Computed values

orthorhombic LaC$_6$N$_9$ in Cmcm / r2SCAN shifted to the HSE06 gap / long-wavelength refractive index: 1.79 / electronic contribution to the dielectric constant: 3.20 / RI at 589 nm: 1.83 / optical birefringence (λ → ∞): 0.579 / birefringence value (Δn) at λ = 589 nm: 0.630 / Abbe number (ν$_d$): 29
tetragonal Cs$_3$TlF$_6$ in I4/mmm / r2SCAN shifted to the HSE06 gap / long-wavelength refractive index: 1.51 / electronic contribution to the dielectric constant: 2.27 / RI at 589 nm: 1.52 / optical birefringence (λ → ∞): 0.000 / birefringence value (Δn) at λ = 589 nm: 0.000 / Abbe number (ν$_d$): 56